GaAl₃N₃P (space group Pm, no. 6), Cd(Ga) center, 1 of 4 replaced | r2SCAN meta-GGA | theoretical energy gap between occupied and unoccupied states: 0.000 eV
MgZn₂Te₃(100) surface (space group I-4m2, no. 119), film thickness 4.4 Å | MS0 | theoretical lowest direct band-gap energy E_dir: 2.582 eV
Ti₄CP₂N(11-20) surface (space group P-3m1, no. 164), film thickness 4.7 Å | HSE06 hybrid DFT | theoretical bandgap energy: 0.00 eV
CsZnTlF₄ (space group Fmm2, no. 42) | SevenNet-l3i5+D3(BJ) (machine-learned potential) | V/N: 18.6 Å³/atom
AgAlSe₂ (space group P-4m2, no. 115), Zn(Ag) center, 1 of 8 replaced | HSE06 hybrid DFT (remark: doubtful: it includes the strain energy of another functional's geometry) | energy of substitution: 0.86 eV
MnFe₃CoPd₂Ni (space group C2/m, no. 12) | r2SCAN meta-GGA (remark: doubtful: it includes the strain energy of another functional's geometry) | ΔE_mix vs. I4/mmm Fe₄CoPd₂Ni and I4/mmm Mn₄CoPd₂Ni: 54.21 meV atom⁻¹
sillimanite (Al₂SiO₅), Ni(Al) center (6-fold site), 1 of 8 replaced | AM05 | total spin magnetic moment of the cell: 1 μB | largest atomic spin magnetic moment: 0.771 μB
Sr₆NbO₈ (space group I4/mmm, no. 139) | optB88-vdW | DOS near EF (about ±0.4 eV): 0.427 states/eV per atom
RbAg₃Br₆ (space group P1, no. 1), neutral Va(Br) center (site 1 of 6), 30-site supercell | DFT (PBEsol) (remark: doubtful: the moment doesn't fit the electron count, so bands are partly filled on this k-mesh) | total spin magnetic moment of the cell: 0.825 μB | largest atomic spin magnetic moment: 0.158 μB
Fe₄CoSi, (101) film, thickness: approx. 11 Å, indexing: ordered cell | DFT (PBEsol) | magnetization M: 1.73 μB per atom
FrSnBr₃ (space group Pm-3m, no. 221) | PET-MAD-S 1.6+D3(BJ) (machine-learned potential) | formation energy from the elements: -1.52 eV atom⁻¹
TlF₃(010) surface (space group Pnma, no. 62), film thickness 10.6 Å | PET-MAD-S 1.6 (machine-learned potential) | surface energy γ: 0.32 J m-2
Co3ZnGa2 (space group P4/mmm) | DFT (PBEsol) | compression modulus: 196 GPa
LiAlSe₂(110) surface (space group I-42d, no. 122), film thickness 10.3 Å | HSEsol | valence band maximum below the vacuum level: 6.80 eV
TiAl₂(010) surface (space group Pmmn, no. 59), film thickness 7.5 Å | r2SCAN meta-GGA | mean nearest-neighbour distance: 2.755 Å | slab thickness d between the centres of the outermost atoms: 5.672 Å | smallest interatomic separation: 2.741 Å
Ta₄AlSi (space group P4/mcc, no. 124), neutral Bᵢ center, vs. pure elements, 24 atoms/cell | HSE06 hybrid DFT (remark: doubtful: it includes the strain energy of another functional's geometry) | E_f: 0.85 eV
CaZrGe₂O₇ (space group C2, no. 5) | WC | orientationally averaged effective hole mass (harmonic average): 2.173 m₀
orthorhombic BaCu₂S₂(001) surface, film thickness 5.1 Å | r2SCAN+D4 | EA: 2.89 eV
Rb₂CaSn₂Se₄(010) surface (space group C2/m, no. 12), film thickness 4.2 Å | HSE06 hybrid DFT | EA: 3.12 eV
Ag3Al, (11-20) film, about 9 Å thick | HSE06 hybrid DFT | DOS near EF (about ±0.2 eV): 0.263 states/eV per atom
Sr₂CuWO₆(100) surface (space group I4/m, no. 87), film thickness 5.4 Å | r2SCAN meta-GGA | surface energy γ: 0.90 J m-2
W2Ir9Pt (space group P4/mmm), neutral Ir vacancy (site 1 of 4), 48-atom cell, from the pure elements | r2SCAN meta-GGA | E_f: 1.99 eV
Na₂TlNbO₄(100) surface (space group I-42m, no. 121), film thickness 8.8 Å | DFT (PBEsol) | valence band maximum below the vacuum level: 6.13 eV
Rb₂MgMnF₆ (space group Fm-3m, no. 225), Au(Mg) center, 1 of 4 replaced | HSE06 hybrid DFT | theoretical largest gap near EF: 2.879 eV | theoretical energy gap between occupied and unoccupied states: 0.000 eV | total spin magnetic moment of the cell: 19 μB | largest atomic spin magnetic moment: 4.509 μB